With TASK, we obtain for V_O with added N near the a-ZrO2/a-Al2O3 interface (0.1 Å into the amorphous Al2O3 from interface 1) (remark: one site in one model; the glass itself may hold the carrier; the passivant doesn't stay bonded at the defect; includes a wider rearrangement of the stack; an unsure charge correction; its depth differs with its charge; the same calculation in HSE06 missed its lab check) an E(+5/+2) − EV, with EV of amorphous ZrO2 of 0.20 eV.